DFT results

crystal & space group & functional & formation energy [eV per atom] \\
\hline
Fe3CuPtNi7 & Pmmm & SevenNet-0 (machine-learned potential) & -0.05 \\